DFT results

compound; symmetry; system; method; largest on-site spin moment [μ_B]
V2SnO6; P-31m; (11-20) surface, 4.9 Å film; PBEsol; 0.000